Computed values

crystal  system  method  remark  result
gaseous SiCl3(OH)  name: trichloro(hydroxy)silane  binary-encounter-Bethe (BEB) theory on Hartree-Fock orbitals with an ωB97M-V threshold  not checked against measurements  Maxwell-averaged electron ionisation rate coefficient ⟨σv⟩ at Te = 2 eV 1.3e-16 m³/s; Maxwell-averaged electron ionisation rate coefficient ⟨σv⟩ at Te = 3 eV 1.5e-15 m³/s; Maxwell-averaged electron ionisation rate coefficient ⟨σv⟩ at Te = 5 eV 1.3e-14 m³/s; Maxwell-averaged electron ionisation rate coefficient ⟨σv⟩ at Te = 10 eV 7.7e-14 m³/s
SiO2/Si(110) (model 2)  O atom (bonded to 2 Si at 1.61 Å with an angle of 123°; 3.5 Å from the defect's centre; 0.4 Å into the amorphous SiO2 from the interface) at a Si dangling bond (backed by three Si, a centre of the Pb family) (charge +1; 2.6 Å into the Si from the interface) in a stack  PBEsol ΔSCF on HSE06 geometries  atoms' shifts narrowly missed their lab check; one small model of the interface  O 1s core-level shift (CLS) referenced to the same atom in the defect-free cell 0.35 eV; O 1s binding-energy shift excluding final-state screening, vs. the same atom with no defect 0.43 eV; core-hole screening contribution to the O 1s shift with respect to the same atom in the absence of the defect -0.08 eV